CrIr2Zn (space group P4/mmm), (110) surface plane, 5.8 Å thin film by DFT (PBEsol) (remark: doubtful) → average nearest-neighbor distance 2.537 Å, slab thickness d between the centres of the outermost atoms 4.338 Å, closest atom–atom distance 2.449 Å
RuIr (space group Pmma), (001) surface, 4.7 Å film by DFT (r2SCAN) → average nearest-neighbor distance 2.616 Å, slab thickness d between the centres of the outermost atoms 2.812 Å, closest atom–atom distance 2.616 Å
Sc2Hf2Co3 (space group R-3m), (0001) surface plane, 14.0 Å thin film by DFT (r2SCAN) → average nearest-neighbor distance 2.571 Å, slab thickness d between the centres of the outermost atoms 12.15 Å, closest atom–atom distance 2.496 Å
Mo3Ag (space group Cmmm), (010) surface plane, 8.7 Å thin film by DFT (r2SCAN) → average nearest-neighbor distance 2.614 Å, slab thickness d between the centres of the outermost atoms 6.875 Å, closest atom–atom distance 2.504 Å
Cd2ZnS2Te (space group P3m1), (11-20) surface, 6.2 Å film by DFT (r2SCAN) → average nearest-neighbor distance 2.457 Å, slab thickness d between the centres of the outermost atoms 5.111 Å, closest atom–atom distance 2.294 Å
Sr2CuOsO6 (space group I4/m), (100) surface, 10.7 Å film by DFT (r2SCAN) → average nearest-neighbor distance 1.980 Å, slab thickness d between the centres of the outermost atoms 11.12 Å, closest atom–atom distance 1.712 Å
Ba2MgAu (space group R3m), (11-20) surface, 9.5 Å film by DFT (r2SCAN) → average nearest-neighbor distance 3.017 Å, slab thickness d between the centres of the outermost atoms 7.716 Å, closest atom–atom distance 2.649 Å
ordered In0.2Ga0.2Al0.6Sb (space group Imm2), (010) surface plane, 4.4 Å thin film by hybrid DFT (HSE06) → average nearest-neighbor distance 2.633 Å, slab thickness d between the centres of the outermost atoms 3.332 Å, closest atom–atom distance 2.603 Å
Pt5In (space group Cmmm), (010) surface plane, 6.0 Å thin film by DFT (r2SCAN) → average nearest-neighbor distance 2.761 Å, slab thickness d between the centres of the outermost atoms 3.853 Å, closest atom–atom distance 2.759 Å
WCrFeAl (space group F-43m), (110) surface plane, 8.3 Å thin film by DFT (PBEsol) → average nearest-neighbor distance 2.459 Å, slab thickness d between the centres of the outermost atoms 6.548 Å, closest atom–atom distance 2.401 Å
Mg6La2Ge3 (space group P-62m), (10-10) surface plane, 14.2 Å thin film by DFT (r2SCAN) → average nearest-neighbor distance 2.780 Å, slab thickness d between the centres of the outermost atoms 12.45 Å, closest atom–atom distance 2.614 Å
titanium trialuminide, film, in (111) orientation,, t ≈ 11 Å, outermost Al atoms replaced with Pt by DFT (PBEsol) → average nearest-neighbor distance 2.641 Å, thickness t measured between outermost atomic centres 9.203 Å, substituent–host NN distance in the slab 2.583 Å